We ran RPBE//r2SCAN+rVV10 on the reaction O-SiH(NMe2)2* + O3 → O-Si(NMe2)2(OOOH)* (oxidant's insertion; following O-H* + SiH(NMe2)3 → O-SiH(NMe2)2* + HNMe2; the grafted Si is bonded to one O of the surface) on α-cristobalite SiO2(101) with 4.9 single silanols per nm² (1.63 nm² cell) (remark: not checked against measurements; one determinant describes ozone poorly) and found that its activation energy from the adsorbed state is 0.21 eV, its transition-state energy relative to the separated reactants is 0.16 eV and its reverse activation energy is 2.72 eV.

We ran HSE06-D3(BJ)//r2SCAN+rVV10 with a ωB97M-V cluster correction on the reaction Si2Cl6(g) → Si2Cl5* + Cl* (dissociative adsorption) at two bonded surface atoms (bare Si and bare Si) on H-terminated Si(110) (except at the reaction site) (slab area 1.25 nm² per cell) (remark: r2SCAN+rVV10 missed its lab check on barriers) and found that its activation energy from the adsorbed state is 0.32 eV, its transition-state energy relative to the separated reactants is -0.23 eV, its reverse activation energy is 2.14 eV and its maximum cumulative rise in energy from any state to a later one on the reaction profile, net of any dips is 0.32 eV.

We ran PBE0-D3(BJ) on r2SCAN+rVV10 geometries on the reaction Si-C + H2O → Si-OH + H-C of one molecule with one Si-C bond in amorphous SiCN:H with a hydrogen content of 39 at.% (simulation cell Si36N22C28H54) (for the bond with the lowest-energy transition state found) (remark: barely checked against measurements; the glass is a bond-switching model; probably about 0.2 eV too low, to judge by coupled cluster on molecules) and found that its Ea (from the molecule's lowest state next to the bond) is 0.98 eV.

We ran rev-vdW-DF2//r2SCAN+rVV10 on the reaction MoCl5 → MoCl4* + Cl* at a full inhibitor layer of butyltrihydroxysilane (bound by Si(nBu)(OH)3 → SiC4H11O3* + ½ H2; 5.6 per nm²), less one molecule per cell, on bare TiN(100) (1.78 nm² cell) (remark: not checked against measurements; an unconfirmed saddle; the adsorbed precursor is ionized, so this holds only at about one per cell) and found that its activation barrier from the adsorbed state is 0.63 eV.

When the reaction N-H* + AlHMe2 → N-AlHMe* + CH4 (AlHMe2 = hydridodimethylaluminium) on amorphous Si3N4 surface with 4.3 NH2 nm⁻² and 4.3 NH nm⁻² (simulation cell cross-section 1.16 nm²) is calculated with optB88-vdW//r2SCAN+rVV10 (remark: r2SCAN+rVV10 missed its lab check on barriers; a higher saddle may lie on the way; its edge-sharing tetrahedra may be unusually reactive; one patch of a glass that a learned potential made; the slab has a lower form), the activation barrier from the adsorbed state is 1.21 eV and the transition-state energy relative to the separated reactants is -0.63 eV.

We ran rev-vdW-DF2//r2SCAN+rVV10 on the etch step (*Ge)2SiCl2 + HCl(g) → (*Ge)SiCl3 + *GeH (HCl breaking the Si-Ge back bond; once the site has reacted with 1 Cl2) on Si0.5Ge0.5(100)-(2×1), with one Cl on each dimer atom (at the Si that starts bonded to Cl at 2.03, Cl at 2.09, Ge at 2.37 and Ge at 2.43 Å, whose 2.37 Å bond breaks, 1.22 nm² cell) (remark: r2SCAN+rVV10 missed its lab check on barriers; a lower path may exist; includes the strain of a crowded layer; one random arrangement of the alloy; other bonds change too) and found that its activation energy from the adsorbed state is 1.49 eV, its transition-state energy relative to the separated reactants is 1.31 eV, its reverse activation energy is 1.35 eV and its largest energy rise from any state to a later one on the reaction profile (overall barrier) is 1.49 eV.

When the reaction AcOH → OAc* + H* (by O-H scission; AcOH = acetic acid) on Cu2O(100) with 5.6 bridging OH per 100 Å² (model for the native oxide on copper) (simulation cell cross-section 1.43 nm²) is calculated with r2SCAN+rVV10 (remark: this method missed its lab check on barriers), the activation barrier from the adsorbed state is 0.49 eV and the transition-state energy relative to the separated reactants is -0.46 eV.

We ran rev-vdW-DF2//r2SCAN+rVV10 on the reaction MoO2Cl2 → MoOCl2* + O* on adsorbate-free (111) surface of CoSi2 whose outermost trilayer is Si-Co-Si (simulation cell cross-section 1.10 nm²) (remark: r2SCAN+rVV10 missed its lab check on barriers; a higher saddle may lie on the way; other bonds change too; the adsorbed molecule has a nearly broken bond) and found that its activation barrier from the adsorbed state is 0.79 eV.

When the reaction SiH2Cl2(g) + Cl* → H* + SiHCl3(g) (exchange with a surface group; the two bonds swap partners) at a surface Ge atom on Cl-covered Ge(110) (1.36 nm² cell) is calculated with HSE06-D3(BJ)//r2SCAN+rVV10 (remark: not checked against measurements; includes the strain of a crowded layer), the activation energy from the adsorbed state is 1.99 eV, the transition-state energy relative to the separated reactants is 1.67 eV, the reverse activation barrier measured from the adsorbed final state is 2.70 eV and the overall barrier height, largest energy difference between any state and a later, higher one, counting desorption is 1.99 eV.

When the reaction O-H* + MoO2Cl2 → O-MoO2Cl* + HCl (first ligand exchange) on AlN(10-10) surface with every top-layer Al capped by one OH and every top-layer N capped by one H (periodic surface cell, 0.93 nm²) is calculated with rev-vdW-DF2//r2SCAN+rVV10 (remark: r2SCAN+rVV10 missed its lab check on barriers), the activation energy from the adsorbed state is 0.89 eV, the transition-state energy relative to the separated reactants is -0.39 eV, the reverse activation barrier measured from the adsorbed final state is 0.19 eV and the overall barrier height, largest energy difference between any state and a later, higher one, counting desorption is 0.95 eV.

We ran rev-vdW-DF2//r2SCAN+rVV10 on the ligand transfer O* + SOCl2 → O-SOCl* + Cl*, which hands Cl to a top Y atom (originally bonded to 5 O) on bare bixbyite Y2O3(111) (1.94 nm² cell) (remark: not checked against measurements; a lower path may exist) and found that its activation energy from the adsorbed state is 0.53 eV, its transition-state energy relative to the separated reactants is -0.62 eV and its reverse activation energy is 0.93 eV.

When the reaction C2H5S2* + H* → ethanedithiol at a full inhibitor layer of 1,2-ethanedithiol (bound by ethanedithiol + OH* → C2H5S2* + H2O; 2.7 per nm²) on amorphous Al2O3 surface bearing 7.2 OH groups per nm² (simulation cell cross-section 1.11 nm²) is calculated with ωB97M-V//r2SCAN+rVV10 (remark: r2SCAN+rVV10 missed its lab check on layers' densities and losses; one patch of a glass that a learned potential made; the reference surface relaxed to a lower form; the slab has a lower form), the activation energy (E_act) is 0.47 eV, the reaction energy to the adsorbed products is 0.09 eV, the reaction energy to the separated products is 1.26 eV and the desorption energy of the gaseous by-product is 1.17 eV.

When the reaction Si-N + H2O → Si-OH + H-N of one molecule with one Si-N bond in Si2N2O (amorphous) (one representative bond, length 1.75 Å, reacting Si center with 1 O and 3 N neighbors, departing N with 3 Si at 87° and 134° relative to the bond) is calculated with PBE0-D3(BJ) on r2SCAN+rVV10 geometries (remark: barely checked against measurements; a learned potential made the glass; other bonds change too; probably about 0.2 eV too low, to judge by coupled cluster on molecules; includes the molecule's move from another atom, where it may react more easily; the attacked bond doesn't fully break), the Ea (from the molecule's lowest state next to the bond) is 2.42 eV.

When the reaction C5HF6O2* + H2O → Hhfac + OH* at a full inhibitor layer of hexafluoroacetylacetone (enol) (bound by Hhfac → C5HO2F6* + ½ H2; 2.5 per nm²) on bare (0001) face of ruthenium (simulation cell cross-section 1.57 nm²) is calculated with rev-vdW-DF2//r2SCAN+rVV10 (remark: r2SCAN+rVV10 missed its lab check on layers' densities and losses; includes a rearrangement of the surface), the activation barrier from the adsorbed state is 0.72 eV.

We ran HSE06-D3(BJ)//r2SCAN+rVV10 on the reaction S (adatom) + Ge (top layer) → S (top layer) + Ge (adatom) (an adatom's exchange into the top layer) on clean Si(001)-2×1, with its top layer of Ge (2.36 nm² cell) (remark: not checked against measurements; a spin crossing wasn't calculated; its electronic state is in doubt) and found that its forward reaction barrier, Ea,fwd is 1.14 eV and its reverse activation energy is 1.52 eV.

When the reaction SiCl2(g) + Cl* → SiCl3* (insertion in a surface bond) at a surface Sn atom next to Ge on Ge(001)-(2×1):Cl (periodic surface cell, 2.56 nm²) is calculated with r2SCAN+rVV10 (remark: not checked against measurements; no saddle was found), the E_act, measured from the start of the reaction coordinate is 0.00 eV.

When the reaction Si2H6(g) → Si2H5* + H* (dissociative adsorption) at the two atoms of one dimer (bare Si and bare Si) on clean Si(001)-2×1 having a lone phosphorus atom in the subsurface position just under the site (periodic surface cell, 2.36 nm²) is calculated with rev-vdW-DF2//r2SCAN+rVV10 (remark: r2SCAN+rVV10 missed its lab check on barriers), the activation energy from the adsorbed state is 0.48 eV, the transition-state energy relative to the separated reactants is -0.07 eV, the reverse activation energy is 2.15 eV and the maximum uphill energy along the reaction pathway, from any state to any later one is 0.48 eV.

When the reaction As (adatom) + P (top layer) → As (top layer) + P (adatom) (an adatom's exchange into the top layer) on clean GaP (110) facet (periodic surface cell, 1.25 nm²) is calculated with RPBE//r2SCAN+rVV10 (remark: not checked against measurements; a lower path may exist), the forward reaction barrier, Ea,fwd is 1.15 eV and the reverse activation energy is 0.70 eV.

When the reaction GaCH3(g) + H* → GaH(CH3)* (insertion in a surface bond) at a surface P atom on H-terminated InP(001)-(2×2) (a single H on every dimer, surface cell of 1.39 nm²) is calculated with HSE06-D3(BJ)//r2SCAN+rVV10 (remark: not checked against measurements), the activation energy from the adsorbed state is 0.52 eV, the transition-state energy relative to the separated reactants is -0.35 eV and the reverse activation energy is 1.38 eV.

We ran rev-vdW-DF2//r2SCAN+rVV10 on the etch step *AgCl + *Cl → AgCl2(g) (the Ag is an adatom, and takes Cl from the terrace) on Ag(111) bearing 3.5 terrace Cl per nm² (1.15 nm^2 surface supercell) (remark: not checked against measurements) and found that its ΔE‡ is 0.02 eV.

When the etch step ClF3(g) → Cl (on 1 Al) + 2 F (each on 1 Al) + F (on 2 Al) (ClF3 breaking its Cl-F bond) on Al(111) at zero adsorbate coverage (1.10 nm^2 surface supercell) is calculated with r2SCAN+rVV10 (remark: not checked against measurements; no saddle was found), the transition-state energy relative to the initial state of the path is 0.00 eV.

When the reaction Ru(chd)(CO)3 → Ru(chd)(CO)2* + CO* (with further changes of bonds; Ru(chd)(CO)3 = tricarbonyl(1,3-cyclohexadiene)ruthenium) on clean C54-TiSi2(001) surface (simulation cell cross-section 1.57 nm²) is calculated with RPBE//r2SCAN+rVV10 (remark: r2SCAN+rVV10 missed its lab check on barriers; includes a rearrangement of the surface; other bonds change too; the adsorbed molecule has a nearly broken bond; the slab has a lower form), the activation barrier from the adsorbed state is 0.92 eV.

We ran rev-vdW-DF2//r2SCAN+rVV10 on the reaction Ru(dmpd)2 → Ru(dmpd)* + dmpd* (Ru(dmpd)2 = bis(2,4-dimethylpentadienyl)ruthenium) on amorphous HfO2 surface bearing 6.7 OH groups per nm² (simulation cell cross-section 1.19 nm²) (remark: r2SCAN+rVV10 missed its lab check on barriers; a lower path may exist; crowded by its periodic images; one patch of a glass that a learned potential made; other bonds change too; the saddle may be that of another motion) and found that its activation barrier from the adsorbed state is 3.05 eV and its transition-state energy relative to the separated reactants is 1.84 eV.

When the reaction Sn (adatom) + Si (top layer) → Sn (top layer) + Si (adatom) (an adatom's exchange into the top layer) on clean Si(001) 2×1 (periodic surface cell, 2.36 nm²) is calculated with rev-vdW-DF2//r2SCAN+rVV10 (remark: not checked against measurements; a bare dimer is flat rather than buckled in some state; a structure isn't fully relaxed; its electronic state is in doubt), the forward reaction barrier, Ea,fwd is 1.21 eV, the reverse activation energy is 0.98 eV and the maximum uphill energy along the reaction pathway, from any state to any later one is 1.21 eV.

When the reaction CH3Cl(g) → CH3* + Cl* (dissociative adsorption; CH3 goes to the C atom and Cl to the Si atom) at an atom of a step's edge and a top atom bonded to it (bare Si and bare C) on 4H-SiC(000-1) with single-bilayer steps and hydrogen passivation everywhere but the reaction site (periodic surface cell, 2.62 nm²) is calculated with r2SCAN+rVV10 (remark: this method missed its lab check on barriers), the activation energy from the adsorbed state is 0.81 eV, the transition-state energy relative to the separated reactants is 0.22 eV, the reverse activation energy is 4.30 eV and the maximum uphill energy along the reaction pathway, from any state to any later one is 0.81 eV.

When the reaction C2H5S* + H2 → C2H6S + H* at a full inhibitor layer of diethyl sulfide (bound by Et2S → C2H5S* + C2H5*; 2.6 per nm²) on bare (110) face of molybdenum (simulation cell cross-section 1.54 nm²) is calculated with r2SCAN+rVV10 (remark: this method missed its lab check on layers' densities and losses; the reference surface relaxed to a lower form; the saddle may be that of another motion), the activation barrier from the adsorbed state is 0.52 eV, the transition-state energy relative to the separated reactants is 0.47 eV and the largest barrier from a minimum on the path itself is 1.72 eV.

We ran rev-vdW-DF2 on r2SCAN+rVV10 geometries on the reaction Si-O + H2O → Si-OH + H-O of one molecule with one Si-O bond in glassy phosphosilicate network of composition Si32P4O74 with 0.125 P atoms per Si (for one representative 1.62 Å Si–O bond, attacked Si coordinated by 4 O, leaving O by 2 Si, Si–O–Si angle 137°) (remark: barely checked against measurements; the glass is a bond-switching model; probably about 0.2 eV too low, to judge by coupled cluster on molecules) and found that its Ea (from the molecule's lowest state next to the bond) is 1.72 eV.

We ran rev-vdW-DF2//r2SCAN+rVV10 on the ligand transfer F* + AlCl(CH3)2 → Cl* + AlF(CH3)2, which hands Cl to a top Ga atom (originally bonded to 6 F) on six-coordinated surface site of GaF3(01-12) (2.01 nm^2 surface supercell) (remark: r2SCAN+rVV10 missed its lab check on barriers; a higher saddle may lie on the way; a lower path may exist) and found that its transition-state energy relative to the initial state of the path is 0.88 eV, its transition-state energy relative to the separated reactants is -1.11 eV, its reverse reaction barrier with the products still adsorbed is 1.58 eV and its maximum energy climb along the path through desorption, from any state to a later one is 2.22 eV.

We ran r2SCAN+rVV10 on the reaction Hf-O + H2 → Hf-H + H-O of one molecule with one Hf-O bond in HfSiO4 (amorphous) (for the bond with the lowest-energy transition state found) (remark: barely checked against measurements; a learned potential made the glass; probably about 0.2 eV too low, to judge by coupled cluster on molecules; the search is unsure in glasses with a metal; the attacked bond doesn't fully break) and found that its Ea (from the molecule's lowest state next to the bond) is 1.01 eV.